DFT results

Compound & Symmetry & System & Theory & Remark & Surface formation energy [J/m²] \\
\hline
MgCd$_{4}$S$_{3}$Te$_{2}$ (100) surface & I$\bar{4}$m2 & 4.3-Å-thick slab & PET-OMat-S+D3(BJ) (machine-learned potential) & - & 0.41 \\
LaRu$_{2}$Ge$_{2}$ (100) surface & I4/mmm & 8.5-Å-thick slab & LDA & doubtful: it includes the strain energy of another functional's geometry & 2.06 \\
Au2AgCuIn & R3m & (11-20) surface, 4.5 Å film & r2SCAN & - & 0.83 \\
Cd$_{2}$Zn$_{3}$Se$_{2}$Te$_{3}$ (010) surface & Cm & 4.3-Å-thick slab & HSE06 & - & 0.22 \\
Sc$_{4}$IrCu$_{2}$Zn (10$\bar{1}$0) surface & R$\bar{3}$m & 5.3-Å-thick slab & N12 & doubtful: it includes the strain energy of another functional's geometry & 1.68 \\
TaCoNi (100) surface & I4mm & 6.2-Å-thick slab & r2SCAN & doubtful: it includes the strain energy of another functional's geometry & 2.98 \\
Ni$_{7}$Cu$_{3}$ (110) surface & C2/m & 10.1-Å-thick slab & PET-OMat-S (machine-learned potential) & - & 2.31 \\
Cs2RbAsF6 & Fm-3m & (110) surface, 13.3 Å film & optB88-vdW & doubtful: it includes the strain energy of another functional's geometry & 0.42 \\
TiMoC (110) surface & I4$_{1}$md & 7.5-Å-thick slab & LDA & doubtful: it includes the strain energy of another functional's geometry & 3.16 \\
ScRhAu$_{2}$ (100) surface & I4/mmm & 3.9-Å-thick slab & HSE12 & doubtful: it includes the strain energy of another functional's geometry & 1.50 \\
AlSiCN & P3m1 & (11-20) surface, 7.7 Å film & PBEsol & - & 2.60 \\
NbNiSi2 & P4/nmm & (100) surface, 7.1 Å film & r2SCAN & - & 2.41 \\
CaAu$_{2}$Al (100) surface & Pnma & 7.5-Å-thick slab & HSE06 & doubtful: it includes the strain energy of another functional's geometry & 1.15 \\
TiWB$_{2}$ (010) surface & Pmc2$_{1}$ & 4.5-Å-thick slab & rev-vdW-DF2 & doubtful: it includes the strain energy of another functional's geometry & 4.15 \\
Mg2Y3Sc & P4/mmm & (101) surface, 3.5 Å film & r2SCAN+SOC & doubtful: it includes the strain energy of another functional's geometry & 1.18 \\
PbTe2 & Pnnm & (001) surface, 7.1 Å film & SCAN & doubtful: it includes the strain energy of another functional's geometry & 0.29 \\